First-principles data

KInBr$_{2}$ in P$\bar{3}$m1, no. 164, neutral interstitial Br (Br$_{i}$), pure-element reservoirs, 36-atom supercell by PBE -> defect formation energy 0.40 eV
ordered Ge$_{0.125}$Si$_{0.875}$ in C2/m, no. 12, neutral vacant Ge site (VGe), 32-atom supercell, Ge-rich conditions by LDA (remark: doubtful: it includes the strain energy of another functional's geometry) -> defect formation energy 3.08 eV
AlBN2 in P3m1, neutral N vacancy (next to 1 B), 36-atom cell, from the pure elements by LDA (remark: doubtful: it includes the strain energy of another functional's geometry) -> defect formation energy 5.26 eV
ordered Ge$_{0.75}$Si$_{0.25}$ in P$\bar{6}$m2, no. 187, neutral vacant Si site (VSi), 32-atom supercell, Ge-rich conditions by LAK -> defect formation energy 2.96 eV